Simulation summary

Calculations on arsenic substituting for germanium in ordered Si₀.₈₇₅Ge₀.₁₂₅ in No. 215 (1 out of 4) with PET-OMat-S (machine-learned potential) yield a substitution energy of 0.24 eV.
Calculations on ordered AlTa₀.₅Nb₀.₅N₂O in No. 1 with DFT (PBE) yield a lattice constant a of 5.452 Å, a b lattice parameter of 5.833 Å and a unit-cell edge length c of 5.841 Å.
Calculations on a neutral Sc-on-Na antisite in NaScNCl in R3m (52-atom cell) with DFT (PBEsol) yield an average outward breathing displacement of the defect's nearest neighbours of -0.147 Å and a largest host-atom relaxation distance of 0.180 Å.
With DFT (r2SCAN), we obtain for Si4 Ta1 Ti1 in No. 11 an average volume per atom of 14.5 A^3/atom.
With MACE-MPA-0 (machine-learned potential), we obtain for Fe3 Sn1 (1 1 0) in No. 225 (slab thickness = 4.2 Å) an E_surf of 1.24 J/m2.
With PET-MAD-S 1.6 (machine-learned potential), we obtain for the (110) surface of InGa2N3 in Cmc21 (9.9 Å film) an E_surf of 1.71 J/m2.
Calculations on Ag1 Al1 Cu1 (1 0 0) in No. 12 (slab thickness = 6.6 Å) with DFT (PBEsol) yield an E_surf of 1.25 J/m2.
With DFT (r2SCAN), we obtain for ordered WAsI₀.₇₅Br₀.₂₅ in No. 6 an average DOS within approximately ±0.4 eV of the Fermi level of 0.427 states/eV per atom.
Calculations on As substituting for S in In3GaSe3S in P3m1 (under -3% of biaxial strain in the (0001) plane (on the ordered crystal's own axes), 1 in 4) with DFT (LDA) (remark: doubtful: it includes the strain energy of another functional's geometry) yield a substitution energy of 1.88 eV.
With r2SCAN+D3(BJ), we obtain for Al2 As1 Ga1 Sb2 (1 0 0) in No. 44 (slab thickness = 6.4 Å) a valence band maximum below the vacuum level of 5.23 eV.
With r2SCAN+D3(BJ), we obtain for ordered HfS₁.₂₅Se₀.₇₅ in No. 8 a mean layer spacing of 6.034 Å.
With DFT (r2SCAN), we obtain for rock-salt LiCl (1 1 0) (slab thickness = 14.3 Å) a valence band maximum below the vacuum level of 7.04 eV.